| compound | space group | system | lab value | method | result |
|---|---|---|---|---|---|
| CsTlCl$_{2}$ | R3m, rhombohedral | - | - | r2SCAN meta-GGA | formation energy -1.69 eV/atom |
| ordered Sn$_{0.25}$Ge$_{0.75}$O$_{2}$ | Cmmm, orthorhombic | point defect $\mathrm{N_{O}}$ (site 1 of 3), 1/16 substitution | - | DFT (PBEsol) | calculated widest gap near the Fermi level 0.566 eV; calculated gap between filled and empty levels 0.566 eV |
| Ag$_{4}$SiGeTe$_{6}$ | Cm, monoclinic | - | - | r2SCAN meta-GGA | volume 30.9 Å³/atom |
| Hf2CoCu3Al2 | P3m1 | Cd substituting for Cu (next to 3 Al, 3 Co, 1 Cu and 4 Hf), 1 in 12 | - | HSE06 hybrid DFT | substitution energy 1.11 eV |
| YNiGa | Pnma | neutral Ni-on-Y antisite, 24-atom cell | - | HSE06 hybrid DFT | density of states within about 0.4 eV of the Fermi level 0.483 states/eV per atom |
| KInTe$_{2}$ | I4/mcm, tetragonal | - | a = 8.52, c = 7.39 Å | HSE06 hybrid DFT | lattice constant a 8.756 Å; lattice constant c 7.386 Å; density 4.799 g/cm³; mean distance to the nearest neighbour 3.041 Å; shortest distance between two atoms 2.824 Å |
| CuBSSe | Cc, monoclinic | (010) surface plane, d$_{slab}$ = 14.4 Å | - | DFT (PBEsol) | surface energy 0.42 J/m2 |
| Mg2CdZn2Se5 | R3m | (11-20) surface, 6.2 Å film | - | HLE16 | calculated smallest direct gap 3.067 eV |